With revTPSS, we obtain for Ti6SiC2 (P-6) (remark: doubtful: it includes the strain energy of another functional's geometry) an energy of mixing from Ti2Si and Ti2C in the P-62m structure of -22.43 meV/atom.